Formula	Symmetry	Theory	B0 [GPa]	measured
GaAlSb2	P-4m2	PET-OMAD-S (machine-learned potential)	48	-
alpha-nickel monosulfide	No. 194	GGA-PBEsol	160	bulk modulus = 156 GPa (NiAs type, isothermal, powder XRD)